DFT results

When Ta3Zr2Fe2 (space group C2/m) (+2.4% biaxial strain in the (001) plane) is calculated with PET-OMAD-S (machine-learned potential), the V/N is 17.3 Å3/atom. When Ca₂ScTaO₆ (space group P4/mmm) is calculated with SevenNet-0+D3(BJ) (machine-learned potential), the V/N is 12.9 Å3/atom. We ran GGA-PBEsol on RhAg₃Cu₄ (space group P2/m) (+2.4% (001) biaxial strain, out-of-plane dimension fixed) and found that its density of states within about 0.2 eV of the Fermi energy is 0.504 states/eV per atom, its energy relative to the unstrained structure is 16.75 meV per atom and its avg. in-plane stress (+ = tension) is 7.509 GPa. We ran rev-vdW-DF2 on Ti2ZrSnS8 (space group P2/m) and found that its V/N is 20.9 Å3/atom. We ran optB88-vdW on MgSc3O (space group Pm-3m) (remark: doubtful: it includes the strain energy of another functional's geometry) and found that its E_form is -1.40 eV per atom. We ran r2SCAN+rVV10 on Ga₂Te₅ (space group Cmc2₁) and found that its average electron effective mass is 0.30 mₑ. We ran PET-MAD-S 1.6 (machine-learned potential) on HfNb₃Si₂Ge₂ (space group Pm) (remark: without LO-TO splitting) and found that its highest-frequency Γ mode without LO–TO splitting is 459 cm^-1. We ran GGA-PBEsol on Pt₄PdCo₇ (space group P1̄) and found that its total magnetic moment per atom is 1.17 μB per atom. We ran r2SCAN meta-GGA on MgPd5Ga2 (space group I4/mmm) (on the lattice of MgPd5Cd2) and found that its compression modulus is 92 GPa. When ordered PbS₀.₂Se₀.₈ (space group C2/m) (+2% (001) biaxial strain, out-of-plane dimension fixed) is calculated with GGA-PBEsol (remark: doubtful: the gap is so narrow that the bands may be inverted), the average electron effective mass is 0.12 mₑ. When TiMo₃W₂PtIr (space group Pm) is calculated with GGA-PBEsol, the V/N is 15.2 Å3/atom. When PtSSe (space group P3m1) (uniaxially strained by -1% along [112̄0]) is calculated with r2SCAN+D3(BJ), the unit-cell edge length a is 3.634 Å, the unit-cell edge length c is 20.93 Å, the density is 8.549 g cm⁻³, the average distance from each atom to its closest neighbor is 2.440 Å, the shortest S–neighbor distance in the first coordination shell is 2.401 Å and the longest S–X distance (X = first-shell neighbor) is 2.420 Å.